Computed values

amorphous ternary oxide containing indium and gallium in a mole ratio of 3 to 1, Ga atom (bonded to 4 O; to 5 O without the defect; 2.40 Å from the defect) at an O vacancy (charge +2; the missing O was bonded to 3 In and 1 Ga; nearest metals In at 1.9 Å, In at 2.2 Å, Ga at 2.4 Å, In at 2.6 Å and In at 3.3 Å) | r²SCAN (remark: not checked against measurements; a learned potential made the glass; without the cell's charged background, about 0.2 eV higher per unit of positive charge; with the core hole its sign may differ) | Ga 1s XPS binding energy shift (initial-state approximation) referenced to the mean of all Ga sites in the defect-free film 0.32 eV | ΔE_B(Ga 1s, initial state) with respect to the same site in the defect-free cell 0.23 eV
α-cristobalite SiO2(101) with 4.9 single silanols per nm², band of the Si-O stretch of OH bonded to Si (mixed with the bend of OH bonded to Si; motion of the slab's own bonds; 8 modes per cell) at the reacting site after the step O-MoOCl3* + H2O → O-MoOCl2(OH)* + HCl (earlier: MoOCl4 binds at O-H and loses Cl as HCl), 1.6 nm² cell | GGA-PBEsol (remark: such values missed their lab check in r2SCAN+rVV10; the product may have lower forms) | intensity-weighted average harmonic wavenumber 896 cm^-1
bilayer of H-WSTe (Te-W-S from the bottom) on H-WSTe (S-W-Te from the bottom) in AbA BaB stacking, anion positions in capital letters, lowest atomic plane first | optB86b-vdW (remark: not checked against measurements) | vacuum-aligned VBM (upper-side vacuum) -5.877 eV | energy of the conduction band bottom with the top-side vacuum level set to zero -4.828 eV
amorphous ternary oxide containing indium and zinc in a mole ratio of 1 to 3, O atom (bonded to 1 In and 3 Zn; 3.08 Å from the defect) at an O vacancy with one H 2.5 Å away (charge -1; as H on metal; the missing O was bonded to 1 In and 3 Zn; the metals nearest to the vacant site are Zn at 1.5 Å, Zn at 1.7 Å, In at 2.1 Å, Zn at 2.1 Å and Zn at 3.1 Å) | r²SCAN (remark: not checked against measurements; a learned potential made the glass; it may ionize in a larger cell; metals trap two of the electrons, and in HSE06 such forms are almost never as stable as charge +1; without the cell's charged background, about 0.2 eV higher per unit of positive charge; with the core hole its sign may differ) | O 1s XPS binding energy shift (initial-state approximation) referenced to the mean of all O sites in the defect-free film 0.18 eV | ΔE_B(O 1s, initial state) with respect to the same site in the defect-free cell 0.02 eV
O vacancy at the 180° domain wall on (010) in polar orthorhombic (Pca2₁) HfO2, tetragonal order parameter of equal sign on both sides, polar layers in registry, charge q = +1, defect at (0.25, 0.75, 0.25) referred to the nonpolar parent cell, O site (CN 3), 53 Å² of wall per defect, wall moves by O shifting within its tetrahedral cation cage | LDA on r2SCAN+rVV10 geometries (remark: not checked against measurements; a lower form on the path isn't counted; uncorrected for its images' field, which can attract the wall; may be far too low, as this method favours a form midway through the step) | migration barrier for the domain-wall step through the defect, easier direction 0.007 eV | E_a for the wall step through the defect, harder direction 0.008 eV
H-terminated Si(100)-(2×1) (initially one H per dimer atom) with 1.7 H atoms per nm² replaced by I, recoil ejection of I from the surface, 4.348 eV I recoil perpendicular to and away from the surface, outermost site, 1 I–Si surface bond, cell area 1.18 nm², 0 K, one run | r2SCAN molecular dynamics | backward pull on the I atom 20.59 fs into the trajectory 1.83 eV/Å | backward pull on the I atom 42.59 fs into the trajectory 1.95 eV/Å | backward pull on the I atom 71.19 fs into the trajectory 1.78 eV/Å | backward pull on the I atom 104.19 fs into the trajectory 1.33 eV/Å | backward pull on the I atom 150.39 fs into the trajectory 0.43 eV/Å
amorphous ternary oxide containing indium and gallium in a mole ratio of 1 to 2, O atom (bonded to 1 In and 3 Ga; to 1 In and 2 Ga without the defect; 3.28 Å from the defect) at an O vacancy holding two H (charge +2; as one H on metal and a hydroxyl; the missing O was bonded to 2 In and 1 Ga; nearest metals Ga at 1.9 Å, In at 2.3 Å, In at 2.4 Å, In at 3.4 Å and Ga at 3.5 Å) | HSE06 on r2SCAN geometries (remark: such values missed their lab check; a learned potential made the glass; includes a lasting rearrangement of the glass) | oxygen-17 quadrupolar coupling C_Q 4.33 MHz
atomic Cl adsorbed on Ni/Si-terminated NiSi(111) precovered with 1.3 iPr-amd per nm², 1.54 nm² cell, iPr-amd: N,N'-diisopropylacetamidinate | rev-vdW-DF2 (remark: this method missed its lab check on clean surfaces) | E_ads (negative if bound) -3.87 eV
ferroelectric lithium niobate (space group R3c, no. 161), Fe-on-Nb substitution, growth conditions chosen to minimise the dopant's formation energy, chemical potentials of -2.64 eV (Fe) and -7.72 eV (Nb) referenced to the elements | r2SCAN with HSE06 band edges (remark: not checked against measurements) | defect formation energy of the -2 charge state for E_F at the valence band edge 6.57 eV | defect formation energy of the -3 charge state for E_F at the valence band edge 10.69 eV | formation energy with the Fermi level at midgap 1.54 eV
the reaction Ni(acac)2* → Ni(CH3C(O)CHC(CH2)O)(acac)* + H* on Al-terminated NiAl(100), acac: acetylacetonate | optB88-vdW//rev-vdW-DF2 (remark: the same calculation in rev-vdW-DF2 missed its lab check) | activation energy (E_a) relative to the adsorbed reactant state 0.81 eV | transition-state energy relative to the gas-phase reactant -6.06 eV
reaction Ir(EtCp)(chd)* → Ir(cyclo[C(CHCH3)CHCHCHCH])(chd)* + H* on Ir(111) precovered with 5.6 NH per nm², 1.61 nm² cell, chd: 1,3-cyclohexadiene | RPBE//rev-vdW-DF2 (remark: the barrier may be too high, as the path starts above the reactants' lowest state; counts from the reactant's rearranged layer; the top may be too high, as its layer is in a higher form than the reactant's; the search may have missed a lower arrangement of the layer; it binds differently on the clean surface) | transition-state destabilization relative to the clean surface, both energies referenced to the gas (positive = less stable) 0.84 eV
the first intermediate in the aqueous cleavage of the Si-N bond of SiF2-NH in the ring SiF2NH(SiH2NH)3 (a cluster model of silicon nitride) by water (helped by H3PO4), 3 further explicit waters, etchant at 1 mol/L, associative path; at this point: adduct | ωB97M-V/SMD//B3LYP-D4 | Si–N(leaving group) Wiberg bond index 0.76 | IAO-derived charge of the silicon center 1.87 e | IAO partial charge of the leaving nitrogen atom -1.19 e | bond order (Wiberg) of the new Si–O linkage 0.45
InGaZnO4 (space group P2/m), W on In's site next to Zn on Ga's site, with its cations ordered, on the In site with 6 O neighbours at a mean 2.19 Å, net spin 1 μB at charge +1 and 2 μB at charge 0, in a metastable form at charge +1 | DD-r2SCAN (remark: such values missed their lab check) | PL FWHM (0 K, hole capture, initial charge 0) 0.50 eV
rhombohedral lanthanum aluminate (space group R-3c, no. 167), Sn-on-Al substitution, spin-polarized, total moment 1 μB at charge state 0 and 0 μB at charge state -1 | DD-r2SCAN (remark: one charge is never the lowest (negative U)) | acceptor ionization energy (0/-) 5.33 eV | (0/-) acceptor level below the conduction band 0.91 eV
amorphous ternary oxide containing indium and zinc in a mole ratio of 1 to 1, In atom (bonded to 6 O; 3.92 Å from the defect) at interstitial H (charge -1; as H on metal; nearest metals In at 1.9 Å, In at 2.0 Å, In at 2.6 Å, In at 3.2 Å and In at 3.5 Å) | LAK on r2SCAN geometries (remark: such values missed their lab check, which had only other elements; a learned potential made the glass; usually not the lowest form at this charge; the sign means little, as η is near 1) | ¹¹⁵In NQCC (C_Q) -80 MHz
amorphous oxide with a metal composition of In:Ga:Zn = 1:3:6, O atom (bonded to 4 Zn at 1.93 to 2.04 Å) (the lower in coupling of 2 such), quenched, defect-free, sample ID 6 | LAK on r2SCAN geometries (remark: such values missed their lab check; a learned potential made the glass) | oxygen-17 quadrupolar coupling C_Q 0.80 MHz
C (space group Fd-3m), B on C's site next to O on C's site, charge 0, spin 1/2, about Cs symmetry, nucleus: B with 3 C at 1.56 to 1.58 Å and 1 O at 1.58 Å, part of the defect, 2.81 Å from the atom with the most spin | r2SCAN on HSE06 geometries | ¹¹B nuclear quadrupole coupling eQV_zz/h 3.56 MHz | local spin population from Voronoi analysis 0.002 electrons
aqueous cleavage of the Ge-Ge bond of Ge(OH)-Ge at a corner of a ten-atom cage cut from germanium and capped with H, as on a (111) face (a cluster model of germanium) by F⁻, 3 additional explicit water molecules, 1 M etchant, direct pathway without adduct formation | ωB97M-V/C-PCM//B3LYP-D4 (remark: this method missed its lab check; no saddle was found, so a constrained structure stands in for it) | G_rel of the first TS (Ge-F forming, Ge-Ge breaking) at 25 °C, referenced to the free reactants 94.0 kJ mol⁻¹
o-Hf0.5Zr0.5O2(100)/a-SiO2 heterostructure, O atom (bonded to 1 Si at 1.62 Å, 1 Hf at 2.14 Å and 1 Zr at 2.22 Å; 2.6 Å from the defect's centre; at the interface) at an O vacancy with added N (charge -1; 0.3 Å into the orthorhombic Hf0.5Zr0.5O2 from the interface) in a stack | HSE (remark: one small model of the interface; the alloy is an ordered stand-in) | q_O (IAO, ground state) -0.85 e
ditantalum silicide (space group I4/mcm, no. 140), unsupported 1.6-nm-thick nanosheet with (110) faces, made, 15-atomic-layer slab, both surfaces Ta-terminated, unrelaxed spacing of 0.75 Å to the subsurface Si layer, T = 300 K, transport along [1-1-1] | PBEsol + non-self-consistent spin-orbit coupling on rescaled r2SCAN geometries (remark: not checked against measurements) | ballistic Landauer conductance per width 9.55 G₀/nm | ballistic Landauer conductance per cross-sectional area G/A 0.465 ×10¹⁵ S/m² | per-area ballistic conductance ratio (G/A)/(G/A)_bulk 1.58 | electrical conductivity normalized to the bulk value for the same constant relaxation time 1.12
wurtzite aluminum nitride, defect pair of a Ga-on-Al substitution and a Zn-on-Al substitution, charge 0, spin 1/2, about Cs symmetry, nucleus: Al with 4 N at 1.89 to 1.90 Å, 2.89 Å from the atom with the most spin | HSE (remark: the isotropic part lacks core polarization) | isotropic hyperfine parameter a for ²⁷Al 6.34 MHz | ²⁷Al dipolar hyperfine coupling b (A_∥ = a_iso + 2b) 0.39 MHz
Ni(111) (clean surface), ordered monolayer of the phosphonic acid C2H7O3P (R-PO(OH)2 → RPO3H* + ½ H2, R = ethyl), 1-molecule cell, 4.81 molecules/nm² | BEEF-vdW on rev-vdW-DF2 geometries (remark: this kind of calculation missed its lab check; such changes were mostly too negative) | work function difference (coated minus uncoated) -1.11 eV
scandium trialuminide (space group Pm-3m, no. 221), unsupported 1.3-nm-thick nanosheet with (110) faces, made, 9-atomic-layer slab, Al termination on both surfaces, ordered Cl overlayer adsorbed on the upper one at a coverage of 4.2 atoms/nm², 300 K, current ∥ [001] | RPBE on rescaled r2SCAN geometries (remark: not checked against measurements) | ballistic Landauer conductance per width 8.88 G₀/nm | ballistic Landauer conductance per cross-sectional area G/A 0.523 ×10¹⁵ S/m² | per-area ballistic conductance ratio (G/A)/(G/A)_bulk 0.911 | electrical conductivity normalized to the bulk value for the same constant relaxation time 0.610 | fraction of the adsorbate-free film's ballistic conductance along the same lattice direction 0.860
1L α-In2Se3, at +2% biaxial strain, in a form with sixfold metals and the middle anion off-centre, on the polar form's lattice | GGA-PBEsol (remark: not checked against measurements) | total-energy difference E − E(polar) 51.48 meV per 5-atom cell
sinoite (disilicon dinitride oxide), Ni-on-Si substitution, charge +1, spin 5/2, about C1 symmetry, nucleus: Si with 1 O at 1.61 Å and 3 N at 1.71 to 1.74 Å, 3.09 Å from the atom with the most spin, mean of 2 alike | DD-PBE0 on HSE06 geometries (remark: the isotropic part lacks core polarization) | isotropic hyperfine constant a(²⁹Si) 5.53 MHz | A_dip(²⁹Si) (A∥ = A_iso + 2A_dip) -0.22 MHz
hydroxyl-covered (0001) face of alpha-Al2O3 with 15.3 bridged OH groups/nm², band of the bend of OH bonded to two Al (mixed with the bend of OH bonded to two Al and Mo; the 2nd highest in wavenumber of 3 such; 5 modes per cell) at the reacting site after the step O-H* + O-MoF5* → (O)2MoF4* + HF (earlier: MoF6 binds at O-H and loses F as HF), cell area 1.4 nm² | rev-vdW-DF2 (remark: not checked against measurements; the product may have lower forms) | integrated IR absorption intensity per cell, polarised along the surface normal 28 km/mol
silicon vacancy close to the Si(001)/Si3N4 interface, Si side of interface 1, d = 1.2 Å | HISS (remark: one site in one model; includes a wider rearrangement of the stack; the carrier is trapped on other atoms nearby; its rebonding leaves an atom further out short of a bond; the same calculation in HSE06 missed its lab check) | E_t − E_v (0/-1), Si 0.70 eV
amorphous oxide with a metal composition of In:Ga:Zn = 2:1:3, Zn atom (bonded to 4 O; 2.64 Å from the defect) at interstitial H (charge -1; as a hydroxyl; nearest metals Zn at 2.5 Å, In at 2.5 Å, Zn at 2.5 Å, Zn at 2.6 Å and In at 2.7 Å) | r²SCAN (remark: such values missed their lab check; a learned potential made the glass; it may ionize in a larger cell; metals trap two of the electrons, and in HSE06 such forms are almost never as stable as charge +1) | electric quadrupole interaction constant C_Q(⁶⁷Zn) 18.3 MHz | EFG asymmetry parameter η 0.51
bare (111)-oriented Rh, band of the skeletal bend at N bonded to two C and two Rh (mixed with the symmetric Rh-N stretch of N bonded to two C and two Rh; rock of CH3 bonded to N; the higher in wavenumber of 2 such; one mode per cell) at the reacting site before the step NMe2* + H* → HNMe2 (earlier: HNMe2 dissociates at a bond to H), cell area 1.0 nm² | rev-vdW-DF2 (remark: such values missed their lab check in r2SCAN+rVV10) | harmonic normal-mode frequency 507 cm^-1
the reaction Co(tmeda)Cl2* → Co(tmeda)Cl* + Cl* on Co/Si-terminated CoSi(100) precovered with 3.8 I per nm², 1.56 nm² cell, tmeda: tetramethylethylenediamine | r2SCAN+rVV10//rev-vdW-DF2 (remark: the same calculation in rev-vdW-DF2 missed its lab check on clean surfaces' barriers; the energy of spin polarization is rev-vdW-DF2's; the search may have missed a lower arrangement of the layer; the slab's lower magnetic state isn't used; may be off by tenths of an eV, from the treatment of spin) | activation energy (E_a) relative to the adsorbed reactant state 0.53 eV
gas-phase dissociative ionization of the WCl5–tetrahydrofuran complex to WCl5⁺, free neutral THF and 2 electrons, thf: tetrahydrofuran | B2GP-PLYP-D3(BJ)//ωB97X-D3(BJ) (remark: not checked against measurements) | reaction threshold energy from thermochemistry at 0 K 9.59 eV
amorphous oxide with a metal composition of In:Ga:Zn = 2:3:1, O atom (bonded to 1 In, 1 Ga and 1 Zn; 3.14 Å from the defect) at interstitial H (charge -1; as H on metal; nearest metals Ga at 1.5 Å, Ga at 2.4 Å, Ga at 2.8 Å, Ga at 3.1 Å and Ga at 3.3 Å) | LAK on r2SCAN geometries (remark: such values missed their lab check; a learned potential made the glass; usually not the lowest form at this charge; includes a lasting rearrangement of the glass; the sign means little, as η is near 1) | oxygen-17 quadrupolar coupling C_Q -3.20 MHz